First-principles data

Q: What does PBE give for WNbO4 (space group Cmmm)?
A: The DOS near EF (about ±0.4 eV) is 0.443 states/eV per atom.

Task: estimate the WC result for Ca2Si3B (space group R32).
Answer: DOS near EF (about ±0.4 eV) 0.281 states/eV per atom

Q: What does PBE give for Si5Ge2Sn3 (space group Cm)?
A: The DOS near EF (about ±0.4 eV) is 0.093 states/eV per atom.

Task: estimate the PBEsol result for Mo on the Mn site in SmMn2Si2 (space group I4/mmm) (ε_biaxial = -3%, strain plane (001) in the ordered-cell basis, Mo doping level 25%) (remark: doubtful).
Answer: DOS near EF (about ±0.4 eV) 1.753 states/eV per atom and spin polarization near EF 70.29 %

Task: estimate the PBEsol result for TaNb2AsP2 (space group Cm).
Answer: DOS near EF (about ±0.4 eV) 0.236 states/eV per atom and mixing energy relative to Nb3AsP2 and Ta3AsP2 in the Cm structure -0.082 meV per atom

Q: What does revPBE give for V6HgGe (space group Pm-3) (remark: doubtful)?
A: The DOS near EF (about ±0.4 eV) is 1.380 states/eV per atom.

Q: What does optB88-vdW give for TiTaSi2 (space group P-6m2)?
A: The DOS near EF (about ±0.4 eV) is 0.504 states/eV per atom.

Task: estimate the PBE result for HfTiC2 (space group R-3m).
Answer: DOS near EF (about ±0.4 eV) 0.155 states/eV per atom

Task: estimate the PBE result for Sb substituting for Ge (next to 1 Ge and 3 Si) in Ge3Si3C2 (space group P3m1) (1 in 12).
Answer: DOS near EF (about ±0.4 eV) 0.192 states/eV per atom

Task: estimate the PBE result for AgAu (space group P4/mmm).
Answer: DOS near EF (about ±0.4 eV) 0.277 states/eV per atom, GH 27.54 GPa, Young's modulus E in the Hill approximation 76.54 GPa, alloy formation energy referenced to the Fm-3m phases of silver and gold -61.63 meV per atom, ν_VRH 0.390 and longitudinal wave velocity of the polycrystalline aggregate 3.272 km s⁻¹

Q: What does revPBE+D3(BJ) give for alpha-AgF2 (space group Pbca)?
A: The DOS near EF (about ±0.4 eV) is 0.537 states/eV per atom.

Task: estimate the AM05 result for a neutral O vacancy (next to 2 Nb and 1 Ti) in HfNbTi2O8 (space group Pmmm) (36-atom cell).
Answer: DOS near EF (about ±0.4 eV) 0.294 states/eV per atom

Task: estimate the LDA result for Al substituting for Sn in Au2AgSn (space group P-6m2) (1 in 8).
Answer: DOS near EF (about ±0.4 eV) 0.428 states/eV per atom

Task: estimate the PBE result for Ti8Mn4BeOs3 (space group Pm-3m) (remark: doubtful).
Answer: DOS near EF (about ±0.4 eV) 0.831 states/eV per atom, spin polarization near EF -17.64 % and maximum local spin moment 0.536 Bohr magnetons

Task: estimate the AM05 result for a neutral H interstitial in K2RuMoO6 (space group P4/mmm) (30-atom cell).
Answer: DOS near EF (about ±0.4 eV) 0.320 states/eV per atom

Q: What does PBE give for TiCuAl4 (space group P4/nmm)?
A: The DOS near EF (about ±0.4 eV) is 0.684 states/eV per atom.

Task: estimate the PBEsol result for Ag on the Au site (site 2 of 2) in Au3Cu3Sn2 (space group Amm2) (Ag doping level: 16.7%).
Answer: DOS near EF (about ±0.4 eV) 0.280 states/eV per atom

Q: What does r²SCAN give for Pb on the Sn site in Nb2CSn MAX phase (1/8 substitution)?
A: The DOS near EF (about ±0.4 eV) is 0.466 states/eV per atom.

Q: What does LDA give for Bi on the Se site (next to 2 Ti and 1 Zr) in ZrTiSe4 (space group P2/m) (12.5% Bi doping, -1.5% biaxial strain in the (100) plane)?
A: The DOS near EF (about ±0.4 eV) is 0.435 states/eV per atom.

Task: estimate the PBEsol result for Pb on the Ti site (site 2 of 2) in CaTi2S4 (space group P2/m) (Pb doping level: 12.5%).
Answer: DOS near EF (about ±0.4 eV) 0.503 states/eV per atom

Q: What does LDA give for a neutral Mo vacancy (site 2 of 2) in δ-molybdenum mononitride (space group P6_3mc) (32 atoms per supercell)?
A: The DOS near EF (about ±0.4 eV) is 0.440 states/eV per atom.

Q: What does PBE+D3(BJ) give for a neutral Mo vacancy in NbMoS4 (space group P-3m1) (36 atoms per supercell)?
A: The DOS near EF (about ±0.4 eV) is 0.422 states/eV per atom.

Task: estimate the PBEsol result for a neutral Zr vacancy in HfZrTiN3 (space group Imm2) (30-atom cell).
Answer: DOS near EF (about ±0.4 eV) 0.311 states/eV per atom

Q: What does rVV10 give for In substituting for Au (next to 6 Ga and 3 Zn) in AuZnGa (space group P31m) (1 in 9)?
A: The DOS near EF (about ±0.4 eV) is 0.320 states/eV per atom.

Task: estimate the PBE result for Ta6Fe7 mu phase.
Answer: DOS near EF (about ±0.4 eV) 0.985 states/eV per atom, spin polarization near EF -8.14 % and maximum local spin moment 1.444 Bohr magnetons

Q: What does r²SCAN give for TaWMo (space group I4mm)?
A: The DOS near EF (about ±0.4 eV) is 0.411 states/eV per atom.

Task: estimate the rSCAN result for Nb on the vanadium site (14-fold site) in V5B2Si T2 phase (Nb doping level: 10%).
Answer: DOS near EF (about ±0.4 eV) 0.468 states/eV per atom

Q: What does RPBE give for hcp zinc metal(10-10) (space group P6_3/mmc) (13.7-Å-thick slab)?
A: The DOS near EF (about ±0.4 eV) is 0.282 states/eV per atom.

Task: estimate the GFN1-xTB (tight binding) result for a neutral Ge interstitial in GeSi7 (space group R3) (32 atoms per supercell).
Answer: DOS near EF (about ±0.4 eV) 0.301 states/eV per atom

Task: estimate the LDA result for Cr substituting for V in WVS3Se (space group P3m1) (1 in 4).
Answer: DOS near EF (about ±0.4 eV) 0.355 states/eV per atom, net spin magnetization integrated over the cell 0.053 Bohr magnetons and maximum local spin moment 0.035 Bohr magnetons

Task: estimate the PBEsol result for TaW2MoS8 (space group P-6m2).
Answer: DOS near EF (about ±0.4 eV) 0.174 states/eV per atom

Q: What does PBEsol give for a 2D sheet of NbMoO4 (remark: doubtful)?
A: The DOS near EF (about ±0.4 eV) is 0.310 states/eV per atom.